Formula & Symmetry & System & Functional & Remark & Result & observed \\
\hline
PbLa2S4 & I-42d & - & r²SCAN+rVV10, without spin-orbit coupling & - & m_e* 0.67 m0 & - \\
α-Ga4GeO8 & - & - & r2SCAN & - & shear elastic modulus 82 GPa; Young's modulus E 214 GPa & - \\
Ti3Ta2V4WO20 & Cm & - & r²SCAN+U & - & K_0 185 GPa & - \\
LaAuSc2Te6 & Cmc21 & - & r2SCAN & - & ρ_calc 5.73 g/cm³; signed distance to the hull of all other phases (positive above) 108 meV atom⁻¹; atomization energy per atom 4.03 eV/atom & - \\
Cs2MgTe2 & Cmc21 & - & r²SCAN+rVV10 & without LO-TO splitting & maximum zone-center phonon frequency (no LO-TO splitting) 227 cm^-1 & - \\
Na3TaNb2O6 & P-6m2 & - & r2SCAN & - & formation energy -2.5 eV/atom & - \\
LuNiZnGe2 & I-4m2 & - & PBEsol & - & magnetization M 0.0 μB/atom & - \\
Mg2IrSn & P42/mnm & - & HSE06 & - & computed bandgap energy 0.0 eV & - \\
(0 0 1) Y4BiO4Te surface & P4/mmm & - & r2SCAN & - & surface formation energy 0.7 J/m2 & - \\
KNiF5 & Pna21 & temperature: 300 & r2SCAN & - & highest principal lattice thermal conductivity (LTC) at room temperature from an r2SCAN phonon BTE calculation 0.66 W/mK; average lattice thermal conductivity κ_L at room temperature without isotope scattering (Boltzmann transport equation, r2SCAN) 0.52 W/mK; four-phonon scattering rate of heat-carrying phonons normalized to their total rate at room temperature (Boltzmann equation, r2SCAN functional) 28.0 %; phonon mean free path at 50% cumulative lattice thermal conductivity at room temperature (BTE, r2SCAN) 2.5 nm; lattice thermal conductivity along the a axis at room temperature from the Boltzmann transport equation with r2SCAN 0.42 W/mK; lattice thermal cond. κ_latt ∥ b (T = 300 K, r2SCAN, Boltzmann eq.) 0.49 W/mK & - \\
BeGeN2 & P-4m2 & carriers: electrons & full matrix elements in PBEsol, on HSE06's bands & - & μ_e from full e–ph matrix elements 690 cm²/Vs & - \\
Sr2Pb3Si3O11 & P-6 & - & HSE06 & - & computed bandgap energy 4.2 eV & - \\
(21-30) Hf5Si3B surface & P63/mcm & - & r2SCAN & - & work function 4.4 eV & - \\
B2O3 & P3121 & - & r2SCAN & - & formation energy -2.5 eV/atom & B2O3 (hexagonal, P3121): formation enthalpy = -1272.8 kJ/mol (298 K) \\
ordered In1.875Al0.125O3 & Ccce & temperature: 300 & Boltzmann equation in PET-MAD, on a structure that the potential relaxed and DFT didn't & - & coherence fraction κ_C/κ_L at room temperature (MLIP, BTE) 16.58 %; fractional four-phonon scattering rate Γ_4/Γ_tot of heat-carrying phonons at room temperature from the Boltzmann transport equation (BTE) using an ML interatomic potential 7.1 %; MLIP-BTE mean free path Λ_50 at 50% thermal conductivity accumulation at room temperature 93.0 nm; a-axis lattice thermal conductivity at room temperature (BTE, machine-learned potential) 4.45 W/mK; b-axis lattice thermal conductivity at room temperature (machine-learned interatomic potential, phonon BTE) 4.83 W/mK; c-axis lattice thermal conductivity at room temperature from the Boltzmann transport equation with a machine-learned potential 5.01 W/mK & - \\
TaMoO4 & Cmmm & - & r²SCAN+U & - & formation energy -2.7 eV/atom & - \\
(PH4)Cl·3HF & P1 & - & r²SCAN+rVV10 & - & formation energy -1.0 eV/atom & - \\
Sn3GeSe4 & Pm & temperature: 300 & r²SCAN+rVV10 & - & highest principal lattice thermal conductivity (LTC) at room temperature from an r2SCAN phonon BTE calculation 3.06 W/mK; average lattice thermal conductivity κ_L at room temperature without isotope scattering (Boltzmann transport equation, r2SCAN) 1.76 W/mK; four-phonon scattering rate of heat-carrying phonons normalized to their total rate at room temperature (Boltzmann equation, r2SCAN functional) 12.6 %; phonon mean free path at 50% cumulative lattice thermal conductivity at room temperature (BTE, r2SCAN) 15.3 nm; lattice thermal conductivity along the a axis at room temperature from the Boltzmann transport equation with r2SCAN 0.79 W/mK; lattice thermal cond. κ_latt ∥ b (T = 300 K, r2SCAN, Boltzmann eq.) 3.06 W/mK & - \\
CdAl2Te4 & Pmm2 & - & r²SCAN+rVV10 & - & magnetization M 0.0 μB/atom & - \\
(1 0 -1) Pb3MoO6 surface & P21/m & - & r2SCAN & - & surface formation energy 0.3 J/m2 & - \\
MgSiN2 & P41212 & - & r²SCAN, for one domain at 0 K & - & magnitude of the longitudinal piezoelectric coefficient d_33 along c 0.0 pC/N & - \\
Cu4ZnFeGe2S8 & Amm2 & - & HSE06 & - & computed bandgap energy 1.9 eV & - \\
(0 1 2) Tl2SrTiSe4 surface & P21212 & - & r²SCAN+rVV10 & - & surface formation energy 0.4 J/m2 & - \\
Sb2Se2S & P63mc & - & r²SCAN+rVV10 & - & mean atomic volume 26 Å³ per atom & - \\
CsCuHg5As4Se12 & I-4 & - & r²SCAN+rVV10 & - & K_0 30 GPa & - \\
Al3VO6 & R3 & - & r²SCAN+U & - & ρ_calc 4.23 g/cm³; signed distance to the hull of all other phases (positive above) 31 meV atom⁻¹ & - \\
Rb3Zn4As4I & P4/mmm & (001) surface & r2SCAN & - & surface formation energy 0.3 J/m2 & - \\
AuZn2 & I4/mmm & - & r2SCAN & - & magnetization M 0.0 μB/atom & - \\
Ca3Sc4O8 & Cmcm & - & r2SCAN & - & optical transmission window width above the lowest-energy plasmon 3.13 eV; bandwidth of hyperbolic dispersion 0.63 eV; chroma in the L*a*b* color space 50; CIELAB lightness 32; colour coordinate a* 49; b* value 13 & - \\
CsInSb4 & Fdd2 & - & r²SCAN+rVV10 & - & formation energy -0.2 eV/atom & - \\
(1 3 1) ScTc2SiC surface & Cmcm & - & r2SCAN & - & surface formation energy 2.2 J/m2 & - \\
(3 1 1) SrLaNi2O6 surface & Fm-3m & - & r2SCAN & - & surface formation energy 1.2 J/m2 & - \\